Calculated properties

At the r2SCAN+rVV10 level, La4Bi2SbAs [P2/m] shows an absorption of a small sphere in water (400 to 700 nm) of 11 μm²/μm³ and an absorption of a small sphere in water (700 to 1350 nm) of 5.0 μm²/μm³.
According to DFT-r2SCAN, ordered Ba0.5Ca0.5PtAs [P-3m1, #164] has an absorption of a small sphere in water (400 to 700 nm) of 26 μm²/μm³ and an absorption of a small sphere in water (700 to 1350 nm) of 5.0 μm²/μm³.
According to DFT-r2SCAN, FeCoAl2 [I4/mmm, #139] has an absorption of a small sphere in water (400 to 700 nm) of 17 μm²/μm³ and an absorption of a small sphere in water (700 to 1350 nm) of 4.5 μm²/μm³.
At the DFT-r2SCAN level, CaLaAu3 [Cmcm, #63] shows an absorption of a small sphere in water (400 to 700 nm) of 33 μm²/μm³ and an absorption of a small sphere in water (700 to 1350 nm) of 6.2 μm²/μm³.
At the DFT-r2SCAN level, Sr2RhIr [Amm2, #38] shows an absorption of a small sphere in water (400 to 700 nm) of 13 μm²/μm³ and an absorption of a small sphere in water (700 to 1350 nm) of 7.3 μm²/μm³.
According to DFT-r2SCAN, Sc2In [P63/mmc, #194] has an absorption of a small sphere in water (400 to 700 nm) of 18 μm²/μm³ and an absorption of a small sphere in water (700 to 1350 nm) of 5.4 μm²/μm³.
At the DFT-r2SCAN level, Zr3Ru2Pd [P4/mmm, #123] shows an absorption of a small sphere in water (400 to 700 nm) of 14 μm²/μm³ and an absorption of a small sphere in water (700 to 1350 nm) of 4.9 μm²/μm³.
According to DFT-r2SCAN, Li6Ag5Zn [C2/m, #12] has an absorption of a small sphere in water (400 to 700 nm) of 15 μm²/μm³ and an absorption of a small sphere in water (700 to 1350 nm) of 1.8 μm²/μm³.